According to r2SCAN, the (221) facet of LiCdAl3As4 in P-43m, #215 (remark: may be polar) has a surface energy γ of 0.92 J m⁻².
At the r2SCAN level, the (137) facet of ordered Mg0.5Cd0.5As2 in F222, #22 (remark: may be polar) shows a surface energy γ of 0.60 J m⁻².
According to r2SCAN, the (11-20) surface of CrZr15O6N18 in R3 (no spin) has a surface energy γ of 1.47 J m⁻².
At the r2SCAN level, the (102) facet of AgCuAl2Se4 in I-42m, #121 shows a surface energy γ of 0.40 J m⁻².
At the r2SCAN+rVV10 level, the (023) surface of YAcSe3 in Cmcm shows a surface energy γ of 0.80 J m⁻².
According to r2SCAN, the (311) facet of TlRh2O4 in Fd-3m, #227 has a surface energy γ of 1.05 J m⁻².
According to r2SCAN+rVV10, the (91-1) facet of AgAu2In3O6 in C2/m, #12 has a surface energy γ of 1.19 J m⁻².
According to r2SCAN, the (01-12) facet of Na3CuTa3NbO12 in R3, #146 has a surface energy γ of 1.14 J m⁻².
At the r2SCAN level, the (01-12) surface of NaY2S3 in P-3m1 shows a surface energy γ of 0.57 J m⁻².
At the r2SCAN level, the (102) facet of Ni2AlSi in P4/mmm, #123 (spin polarisation off) shows a surface energy γ of 1.33 J m⁻².
According to r2SCAN, the (001) surface of Ca7Cu8NiO16 in Amm2 (remark: may be polar) has a surface energy γ of 1.15 J m⁻².
At the r2SCAN level, the (10-11) surface of Pt8Zn in P-3m1 shows a surface energy γ of 1.74 J m⁻².
According to r2SCAN, the (111) facet of ScZr3O in Pm-3m, #221 has a surface energy γ of 1.57 J m⁻².
In experiments on Si3N4 (phase not stated), the mean surface energy is 1.8 J/m² (clean powder surface). At the r2SCAN level, the (11-20) facet of alpha-Si3N4 (remark: may be polar) shows a surface energy γ of 2.71 J m⁻².
At the r2SCAN+U level, the (100) facet of Cu3Hf2Ta2O12 in Pn-3, #201 shows a surface energy γ of 1.27 J m⁻².
At the r2SCAN+rVV10 level, the (110) surface of Ag2HgGeSe4 in I-4 (remark: perhaps lowered by a distortion) shows a surface energy γ of 0.41 J m⁻².
According to r2SCAN, the (121) surface of Sr2HfGeO6 in I4/m has a surface energy γ of 1.37 J m⁻².
According to r2SCAN+rVV10, the (001) facet of KLiAgSbS4 in P-421m, #113 has a surface energy γ of 0.34 J m⁻².
According to r2SCAN, the (131) surface of TaMoB3 in Cmcm has a surface energy γ of 2.22 J m⁻².
According to r2SCAN, the (211) surface of La2Ti3O9 in I23 has a surface energy γ of 0.97 J m⁻².
According to r2SCAN, the (111) facet of RhIrP in Fm-3m, #225 has a surface energy γ of 1.80 J m⁻².
At the r2SCAN level, the (111) facet of Sr2CaMg4Be2N6 in Cm, #8 (remark: may be polar) shows a surface energy γ of 1.16 J m⁻².
According to r2SCAN, the (101) surface of GdGa18B5N24 in P1 has a surface energy γ of 1.43 J m⁻².
According to r2SCAN+rVV10, the (010) surface of B5As3S3 in Cc has a surface energy γ of 1.10 J m⁻².